When a 2-atom Mg cluster on Si(111), with one H on each top Si atom (lowest form found, unreacted with the surface) is calculated with DFT (PBEsol) (remark: the same calculation in r2SCAN+rVV10 missed its lab check), the E_b = [n E_adatom/slab − E_cluster/slab − (n − 1) E_slab]/n is 0.15 eV, the E_detach (one atom to an isolated adatom) is 0.31 eV, the ΔE per atom relative to bulk metal is 1.44 eV and the energy released per atom on forming the adsorbed cluster from free gas-phase atoms (positive if exothermic) is 0.28 eV.

When a supported Ru4 cluster on CH₃-modified SiO₂(101) (α-cristobalite phase, Si-CH₃ density 4.9 nm⁻²) (most stable cluster geometry obtained, surface reaction not included) is calculated with HSE06+D3(BJ)//r2SCAN+rVV10 (remark: the same calculation in r2SCAN+rVV10 missed its lab check; rests on an intact structure that is metastable against reacting with the surface), the E_b = [n E_adatom/slab − E_cluster/slab − (n − 1) E_slab]/n is 1.78 eV, the energy released per atom on forming the adsorbed cluster from free gas-phase atoms (positive if exothermic) is 2.38 eV and the fragmentation energy, N → 2 + 2 atoms, both fragments adsorbed is 4.01 eV.

We ran DFT (PBEsol) on a 6-atom Mn cluster on bare TiN(100) (lowest form found, unreacted with the surface) (remark: the same calculation in r2SCAN+rVV10 missed its lab check) and found that its E_b = [n E_adatom/slab − E_cluster/slab − (n − 1) E_slab]/n is 1.29 eV, its E_detach (one atom to an isolated adatom) is 1.36 eV, its energy released per atom on forming the adsorbed cluster from free gas-phase atoms (positive if exothermic) is 3.14 eV, its fragmentation energy, N → 4 + 2 atoms, both fragments adsorbed is 1.73 eV and its fragmentation energy, N → 3 + 3 atoms, both fragments adsorbed is 3.13 eV.

We ran RPBE on Cu(100)-supported Ir2 cluster (most stable cluster geometry obtained, surface reaction not included) (remark: the same calculation in r2SCAN+rVV10 missed its lab check) and found that its E_b = [n E_adatom/slab − E_cluster/slab − (n − 1) E_slab]/n is 0.44 eV, its E_detach (one atom to an isolated adatom) is 0.88 eV, its ΔE per atom relative to bulk metal is 1.79 eV and its energy released per atom on forming the adsorbed cluster from free gas-phase atoms (positive if exothermic) is 4.74 eV.

When Co_4 on Ru(0001)-(2×2)-O (0.25 ML, hcp sites) (most stable cluster geometry obtained, surface reaction not included) is calculated with r2SCAN+rVV10 (remark: this method missed its lab check; a larger cell may hold a lower, longer shape; rests on an intact structure that is metastable against reacting with the surface; the slab's magnetism may be an artefact), the E_b = [n E_adatom/slab − E_cluster/slab − (n − 1) E_slab]/n is 0.58 eV, the energy released per atom on forming the adsorbed cluster from free gas-phase atoms (positive if exothermic) is 4.01 eV and the fragmentation energy, N → 2 + 2 atoms, both fragments adsorbed is 1.06 eV.

When a 2-atom Ru cluster on θ-TaN(0001), with a full layer of NH in the places of the next N (lowest form found, unreacted with the surface) is calculated with RPBE (remark: the same calculation in r2SCAN+rVV10 missed its lab check; rests on an intact structure that is metastable against reacting with the surface; an idealized termination), the E_b = [n E_adatom/slab − E_cluster/slab − (n − 1) E_slab]/n is 0.58 eV, the E_detach (one atom to an isolated adatom) is 1.16 eV, the ΔE per atom relative to bulk metal is 3.58 eV and the energy released per atom on forming the adsorbed cluster from free gas-phase atoms (positive if exothermic) is 2.39 eV.

We ran DFT (PBEsol) on the Co_n cluster (n = 4) adsorbed on a 1T-phase HfS₂ monolayer (most stable cluster geometry obtained, surface reaction not included) (remark: the same calculation in r2SCAN+rVV10 missed its lab check; the flat form isn't level) and found that its E_b = [n E_adatom/slab − E_cluster/slab − (n − 1) E_slab]/n is -0.08 eV, its ΔE per atom relative to bulk metal is 1.04 eV and its energy released per atom on forming the adsorbed cluster from free gas-phase atoms (positive if exothermic) is 4.78 eV.

We ran r2SCAN+rVV10 on a 6-atom Ir cluster on monolayer WSe2 (lowest form found, unreacted with the surface) (remark: this method missed its lab check) and found that its E_b = [n E_adatom/slab − E_cluster/slab − (n − 1) E_slab]/n is 2.08 eV, its E_detach (one atom to an isolated adatom) is 2.98 eV, its ΔE per atom relative to bulk metal is 2.96 eV, its energy released per atom on forming the adsorbed cluster from free gas-phase atoms (positive if exothermic) is 4.62 eV and its fragmentation energy, N → 3 + 3 atoms, both fragments adsorbed is 5.06 eV.